Computed values

Task: estimate the PBEsol+SOC result for tetragonal Ba2MnZn2As2O2 in No. 139 (FM state).
Answer: net magnetic moment μ 0.52 Bohr magnetons per atom

Q: What does DFT (r2SCAN) give for triclinic CaTiSiGeO7 in No. 1?
A: The theoretical smallest valence-to-conduction band gap at the same k-point is 3.605 eV.